- trigonal Li2ScVSn2 (space group P-3m1, No. 164): r²SCAN net magnetic moment μ 0.00 Bohr magnetons per atom
- BaGa4Te5 (space group C2/m): r2SCAN+rVV10 density 4.97 g cm⁻³, decomposition energy (negative if stable) 55 meV/atom, atomisation energy per atom 3.39 eV/atom
- hexagonal ScNiGa (space group P6_3/mmc, No. 194): r²SCAN net magnetic moment μ 0.00 Bohr magnetons per atom
- trigonal AgNi2Cl7 (space group P-3, No. 147): r²SCAN ΔEf -0.75 eV/atom
- monoclinic Ni4B3 (space group C2/c, No. 15): r²SCAN shear modulus μ 101 GPa, Young's modulus 266 GPa
- hexagonal EuNi4Cu (space group P-6m2, No. 187): r²SCAN net magnetic moment μ 0.84 Bohr magnetons per atom
- orthorhombic KBiTi2O6 (space group Amm2, No. 38): r²SCAN atomic volume 12.3 Å3/atom
- NaSe (space group Amm2): r²SCAN density 3.25 g cm⁻³, decomposition energy (negative if stable) 20 meV/atom, atomisation energy per atom 2.78 eV/atom [observed: NaSe (Li2O2 type, P63/mmc): density = 3.35 g/cm³]
- trigonal lutetium oxyselenide (Lu2O2Se) (space group P-3m1, No. 164): r2SCAN+rVV10 density 9.46 g cm⁻³, decomposition energy (negative if stable) -83 meV/atom, atomisation energy per atom 6.88 eV/atom
- monoclinic K2C3O7 (space group C2, No. 5): PBEsol density 2.18 g cm⁻³
- triclinic BiMn4O3(SeO3)3 (space group P1, No. 1): r²SCAN net magnetic moment μ 0.45 Bohr magnetons per atom
- monoclinic Cd2SnBi3 (space group C2/m, No. 12): r²SCAN ΔEf 0.07 eV/atom
- tetragonal ScMn2Ge2 (space group I4/mmm, No. 139): r²SCAN density 6.00 g cm⁻³, atomisation energy per atom 4.09 eV/atom, density of states at the Fermi level 0.675 per eV per atom
- hexagonal Ti2CdB2 (space group P-6m2, No. 187): r²SCAN shear modulus μ 48 GPa, Young's modulus 130 GPa
- orthorhombic Na2Cd2O3 (space group Imma, No. 74): r2SCAN+U atomic volume 15.1 Å3/atom
- rhombohedral Sr2Mg17 (space group R-3m, No. 166): r²SCAN ΔEf -0.05 eV/atom
- CdAsBr2 (space group P-3m1): r2SCAN+rVV10 computed smallest direct gap 0.73 eV
- Sr2HgPb (space group Fm-3m): r²SCAN density 7.28 g cm⁻³, decomposition energy (negative if stable) -64 meV/atom, atomisation energy per atom 2.44 eV/atom
- tetragonal RbNaCu2Se4 (space group P4/m, No. 83): r²SCAN atomic volume 25.1 Å3/atom
- hexagonal CaPt2Cu3 (space group P6/mmm, No. 191): r²SCAN atomic volume 16.0 Å3/atom
- tetragonal YTOS (Y2Ti2O5S2) (space group I4/mmm, No. 139): r2SCAN+rVV10 density 4.28 g cm⁻³, decomposition energy (negative if stable) -31 meV/atom, atomisation energy per atom 6.78 eV/atom
- tetragonal Mg5Ni2O8 (space group P4_2/mmc, No. 131): r2SCAN+U largest atomic magnetic moment 1.68 Bohr magnetons, magnetization 0.00 T, ferromagnetic stabilization energy relative to the lowest competing magnetic order -52 meV per magnetic atom
- tetragonal La4Y7Mg7Zn2 (space group P4mm, No. 99), no spin: r²SCAN atomic volume 28.4 Å3/atom
- rhombohedral Ba3Ir2O9 (space group R-3m, No. 166): r2SCAN+rVV10 ΔEf -1.97 eV/atom
- Lu2Zn17 (space group R-3m): PBE ΔEf -0.20 eV/atom
- rhombohedral Cs2TlMnCl6 (space group R-3m, No. 166): PBE+U atomic volume 31.8 Å3/atom
- triclinic Cr8O21 (space group P1, No. 1): r2SCAN+U computed electronic band gap 1.66 eV
- SbO2F (space group Pnma): PBEsol net magnetic moment μ 0.00 Bohr magnetons per atom
- trigonal Cr2SbO6 (space group P-31c, No. 163): PBE atomic volume 10.5 Å3/atom
- tetragonal Ti4V3C2N5 (space group I4/mmm, No. 139): r²SCAN density 5.62 g cm⁻³, atomisation energy per atom 6.56 eV/atom, density of states at the Fermi level 0.492 per eV per atom
- Ra2BaCl6 (space group P-3m1): r2SCAN+rVV10 atomic volume 34.0 Å3/atom
- monoclinic BeTi2N3 (space group P2/m, No. 10): the learned potential PET-MAD, at its own relaxed structure and not DFT's volume after relaxation with a machine learning potential 9.12 Å3/atom, MLFF-predicted E_form after MLFF relaxation -1.578 eV/atom, ΔE_MLIP vs. competing phases (all phases MLIP-relaxed) 69 meV/atom